First-principles data

crystal  symmetry  system  method  remark  energy relative to the bcc structure [meV/atom]
Ba  P6/mmm  -  PET-OMat-S (machine-learned potential)  -  185.1
fcc Ti  -  -  GFN1-xTB (tight binding)  -  -150.7
hcp In  -  relaxed from hcp  PW91  doubtful: it includes the strain energy of another functional's geometry  -2.87
Na  P63/mmc, no. 194  -  MACE-MPA-0 (machine-learned potential)  -  -1.57